{"formula": "(101)-oriented alpha-cristobalite SiO2 with 4.9 Q3 Si-OH surface sites per nm²", "case": "band of the antisymmetric Si-O stretch of O bonded to two Si (one mode per cell) at the reacting site after the step O-SiH3* + H2O → O-SiH2(OH)* + H2 (earlier: SiH3(NiPr2) binds at O-H and loses NiPr2 as HNiPr2), supercell cross-section 1.6 nm²", "xc": "DFT-PBEsol", "remark": "not checked against measurements; the product may have lower forms", "infrared intensity (per cell, field normal to the surface) [km/mol]": 270}
{"formula": "β-Si3N4(0001) with 6.0 Cl and 6.0 NH per nm²", "case": "band of the bend of NH bonded to two Si (mixed with the antisymmetric Si-N stretch of NH bonded to two Si; 9 modes per cell), 1.5 nm² cell", "xc": "rev-vdW-DF2", "remark": "not checked against measurements", "infrared intensity (per cell, field normal to the surface) [km/mol]": 91}
{"formula": "otherwise hydrogen-saturated 2×1 silicon (001) surface", "case": "band of the bend of SiH bonded to Ge and two Si (2 modes per cell) at the reacting site after the step Si2H6(g) → Si2H5* + H* (at the two atoms of one dimer (bare Si and bare Ge)), supercell cross-section 2.4 nm²", "xc": "DFT-PBEsol", "remark": "not checked against measurements; the product may have lower forms", "infrared intensity (per cell, field normal to the surface) [km/mol]": 0.7}
{"formula": "hydroxylated α-Al2O3(0001), with 15.3 bridging OH per nm²", "case": "band of the Al-O stretch of OH bonded to two Al (mixed with the motion of the slab's own bonds; 3 modes per cell) at the reacting site after the step O-H* + HfCl4 → O-HfCl3* + HCl, 1.4 nm² cell", "xc": "DFT-PBEsol", "remark": "not checked against measurements; the product may have lower forms; less sure, as it couples to atoms that were held", "infrared intensity (per cell, field normal to the surface) [km/mol]": 7.6}